crystal	space group	functional	remark	AgGaS₂–AgGaSe₂ mixing energy (Pna21 endmembers as reference) [meV per atom]
Ag₄Ga₄Se₃S₅	#1	r²SCANh	doubtful: it includes the strain energy of another functional's geometry	5.416